Calculated properties

[r2SCAN+rVV10] CoIrAl2O8 (space group Immm): net magnetic moment = 0.2 μB/atom
[B1WC] monoclinic Cs2Hg3Se4 (space group C2/m), Se(Hg) (q = 0) (next to 2 Se), simulation box of 36 atoms: computed widest gap near the Fermi level = 2.031 eV, computed gap between filled and empty levels = 2.031 eV; vs expt.: undoped Cs2Hg3Se4 (Ibam): band gap 2.1 eV
[HSE06] Mg2Sn5 (space group P4/mbm) (remark: doubtful: it includes the strain energy of another functional's geometry): formation energy = 0.0 eV/atom
[r2SCAN] BaZrN2, (100) surface slab, thickness ≈ 10 Å: ionization energy = 2.8 eV
[PBEsol] triclinic Mg2Au9 (space group P-1), V(Au) (q = 0) (site 2 of 5), simulation box of 33 atoms: density of states within about 0.4 eV of the Fermi level = 0.274 states/eV per atom
[rev-vdW-DF2] tetragonal Rh4Zn2SnSi (space group P4/mmm): density of states within about 0.4 eV of the Fermi level = 0.329 states/eV per atom
[r2SCAN] hexagonal Ta2MoN3 (space group P-6m2), P(N) (next to 6 Ta), 1 of 12 replaced: density of states within about 0.4 eV of the Fermi level = 0.319 states/eV per atom
[PET-OMat-S (machine-learned potential)] tetragonal RuPtNi2 (space group P4/mmm), (110) surface, 11.2 Å thick film: surface energy = 2.3 J/m2
[r2SCAN+D3(BJ)-ATM] Zr6AlO (space group R-3), neutral Al vacancy, 32-atom cell, from the pure elements: formation energy = 4.1 eV
[HSE06] orthorhombic Ta4GaTe2Se2S4 (space group Imm2): computed band gap = 0.0 eV
[r2SCAN] orthorhombic Fe6Ni8AlGa (space group Cmmm): density of states within about 0.4 eV of the Fermi level = 0.599 states/eV per atom, spin polarisation near the Fermi level = -47.89 %, shear modulus (Hill average) = 81.17 GPa, Young's modulus (Hill average) = 212.5 GPa, largest spin moment on one atom = 3.044 μB, energy of mixing from Fe3Ni4Ga and Fe3Ni4Al in the I4/mmm structure = 0.740 meV/atom
[r2SCAN] tetragonal Zr3Ti2Ag (space group P4/mmm), (110) surface, 10.8 Å thick film: mean distance to the nearest neighbour = 2.904 Å, distance between the film's outermost nuclei = 8.817 Å, shortest distance between two atoms = 2.816 Å
[rev-vdW-DF2] HfTaS2Se2 (space group P2/m): density of states within about 0.4 eV of the Fermi level = 0.376 states/eV per atom
[r2SCAN] MgCd3SeTe3 (space group P3m1): volume = 33 Å³/atom
[PBE0] BS2 (space group P21/c), Al substituting for B (site 1 of 2), 1 in 16: computed widest gap near the Fermi level = 3.772 eV, computed gap between filled and empty levels = 3.772 eV
[PBEsol] CoNi3Ge2Si2 (space group Amm2), Ir substituting for Co, 1 in 4: density of states within about 0.4 eV of the Fermi level = 0.256 states/eV per atom